Calculated properties

At the HSE06 level, orthorhombic Y$_2$BaTe$_4$ [Pnma] shows an optical dielectric constant of 7.18, a refractive index of 2.68, a double refraction of 0.064, an electronic zero-frequency reflectivity R(0) of 0.208 and an α$_{el}$ of 39.7 Å³ per formula unit. According to r2SCAN+U+rVV10, alpha-VTeO4 [P21/c] (at 600 K) has a lattice thermal conductivity κ$_L$ of an individual 100 nm crystallite along the a axis of 1.7 W m⁻¹ K⁻¹, a lattice thermal conductivity along the b axis within a single 100 nm grain of 1.9 W m⁻¹ K⁻¹ and a grain-interior phonon thermal conductivity parallel to c at 100 nm grain size of 3.7 W m⁻¹ K⁻¹.